hexagonal vanadium diboride, +3% uniaxial strain along [0001] / LDA (remark: without LO-TO splitting) / highest optical phonon frequency at Γ: 977 cm-1
NaAsSe2 (No. 166) / PET-OMat-S (machine-learned potential) (remark: without LO-TO splitting) / highest optical phonon frequency at Γ: 215 cm-1